{"compound": "intermetallic Mg2Sn", "space_group": "P-62m", "method": "r2SCAN", "density [g/cm³]": 3.91, "energy above competing phases [meV/atom]": 79, "cohesive energy [eV/atom]": 2.41, "states at Fermi level [per eV per atom]": 0.25, "measured": "Mg2Sn (cubic, Fm-3m): density 3.6 g/cm³ (298 K)"}